In2BSb3 [P3m1]; PBEsol; formation energy: 0.33 eV atom⁻¹
AuO2Rh [P63/mmc, #194]; PBEsol; electron band mass: 0.54 m_0
Co2PdPtSi2 [P4mm, #99]; PET-OMat-S (machine-learned potential); bulk modulus: 192 GPa
Al2S2IBr [Cm], +2.4% shear strain between [010] and [100]; HSE06+D3; calculated electronic band gap: 2.84 eV